Calculated properties

Compound & Symmetry & Case & Method & Work function [eV] \\
\hline
Sc6RuP2 & P-62m & (10-10) surface, 12.4 Å film & HSE06 & 2.78 \\